Calculated properties

Compound	System	Functional	Remark	Theoretical eigenvalue gap between occupied and empty bands of the doped system on the k-mesh used [eV]
β-Ga2O3:La (C2/m) with [La] = 3.2×10²¹ cm⁻³ (8.33% of the Ga sites)	periodic array of neutral dopants, site beside 6 O, at the undoped r2SCAN lattice, no spin-orbit coupling	TASK on r2SCAN geometries	not checked against measurements; other states lie between the host-like edges	4.188